- NbRuB (Pmma): DFT (r2SCAN) energy of the lowest-lying plasmon 23.54 eV, bandwidth of hyperbolic dispersion 0.00 eV
- P-62m NaO(10-10)/Pn-3m Cu<sub>2</sub>O(110) interface: r²SCAN+rVV10 ideal work of separation (W<sub>sep</sub>) 1.69 J/m2, potential step due to the interface dipole -2.37 eV
- Ca<sub>4</sub>Ti<sub>3</sub>O<sub>10</sub> (Pbca), conduction electrons: hybrid DFT (HSE06) thermopower at 600 K for a doping level of 1e+18 cm⁻³ -642 uV/K, thermopower at 600 K for a doping level of 1e+19 cm⁻³ -444 uV/K, thermopower at 600 K for a doping level of 1e+20 cm⁻³ -250 uV/K, thermopower at 600 K for a doping level of 1e+21 cm⁻³ -85 uV/K
- FeNiSi<sub>2</sub> (Cm): r²SCAN+SOC magnetic anisotropy constant K 0.083 MJ/m³, magnetocrystalline anisotropy energy 0.023 meV per magnetic atom
- Lu<sub>2</sub>Hf<sub>2</sub>O<sub>7</sub> (lutetium hafnate) (C2/m), positive charge carriers (holes): HSE06+SOC peak thermoelectric power factor per relaxation time at 300 K 14 ×10¹⁰ W/(m K² s), peak thermoelectric power factor per relaxation time at 600 K 23 ×10¹⁰ W/(m K² s), peak thermoelectric power factor per relaxation time at 900 K 27 ×10¹⁰ W/(m K² s)
- Hf<sub>2</sub>TeS<sub>6</sub> (C2/m): r²SCAN+rVV10 and r²SCAN polaron effective mass m<sub>p</sub>* (holes) 1.9 m₀
- tetragonal bismuth chloride oxide, Sn<sub>Bi</sub> center: r²SCAN+rVV10 with HSE06 band edges (remark: further charges may be stable) (+/−) defect level above the top of the valence band 2.03 eV, (+/−) defect level below the bottom of the conduction band 1.55 eV
- ScTaFeRu (P4mm): DFT (r2SCAN) total magnon bandwidth W<sub>mag</sub> 257 meV, maximum magnon velocity 32 km s⁻¹
- Zr<sub>2</sub>IrAl<sub>3</sub> (P6<sub>3</sub>/mmc): DFT (r2SCAN) electric field gradient V<sub>zz</sub> at Ir 8.36 ×10²¹ V/m², iridium electric field gradient (EFG) asymmetry parameter 0.00
- V<sub>5</sub>Fe<sub>3</sub> (P4/mmm): r²SCAN+SOC magnetic anisotropy constant K 0.056 MJ/m³, magnetocrystalline anisotropy energy 0.0045 meV per magnetic atom
- Cs<sub>2</sub>Li<sub>2</sub>ZnF<sub>6</sub> (R-3m): DFT (r2SCAN) electric field gradient V<sub>zz</sub> at Li 0.40 ×10²¹ V/m²
- Rb<sub>6</sub>Si<sub>2</sub>O<sub>7</sub> (P2<sub>1</sub>/c), at 300 K: DFT (r2SCAN) κ<sub>L</sub>,a 0.77 W/mK